r²SCAN+D3(BJ) run on MgZnI4 (P2/m), sheet, 1 layer finished: E_f = -1.08 eV per atom
PET-OMat-S (machine-learned potential) run on Au4PbSiP4 (Amm2) finished: E_f = -0.03 eV per atom
WC run on K3AuSi4 (Pmmn) (remark: doubtful: it includes the strain energy of another functional's geometry) finished: E_f = -0.15 eV per atom
r²SCAN+rVV10 run on TaMoS4 (Pmmn), 2D sheet, 1 layer finished: E_f = -1.08 eV per atom
DFT-r2SCAN run on Mg2PbO4 (Fd-3m) (remark: doubtful: it includes the strain energy of another functional's geometry) finished: E_f = -2.13 eV per atom
DFT-PBE run on RuFe2 (Fmmm) finished: E_f = 0.18 eV per atom
PET-MAD-S 1.6 (machine-learned potential) run on AuCd-type MoPt finished: E_f = -0.34 eV per atom
DFT-PBE run on titanium dioxide (TiO2) (P6222) (remark: doubtful: it includes the strain energy of another functional's geometry) finished: E_f = -2.98 eV per atom [experiment: TiO2 (phase not stated): formation enthalpy -218 kcal/mol (298 K)]